| crystal | system | theory | remark | result |
|---|---|---|---|---|
| Si monovacancy near the interface between SiO2 and Si(111) | 4.9 Å into the Si from interface 1, at a site bonded to 4 Si | HSE06 | one site in one model; one charge is only metastable; a nearby site is lower; a lower state of another sort isn't counted; the defect moves or rebonds away from this site; this method missed its lab check; includes rebonding | vertical level above valence band of Si (charge -1 to -2) 1.45 eV; relaxation energy after the vertical transition (charge -1 to -2) 0.29 eV; vertical level above valence band of Si (charge -2 to -1) 0.95 eV; relaxation energy after the vertical transition (charge -2 to -1) 0.21 eV; mass-weighted displacement ΔQ between the charge states (-1/-2) 7.7 amu^½ Å |
| Si monovacancy near the interface between Al2O3 and Si(001) | 8.6 Å into the Si from interface 1, the upper (001) face of Si against Al2O3, at a site bonded to 4 Si | HSE06 | one site in one model; one charge is only metastable; a nearby site is lower; a lower state of another sort isn't counted; this method missed its lab check | vertical level above valence band of Si (charge +2 to +1) -0.09 eV; relaxation energy after the vertical transition (charge +2 to +1) 0.20 eV; mass-weighted displacement ΔQ between the charge states (+2/+1) 2.3 amu^½ Å |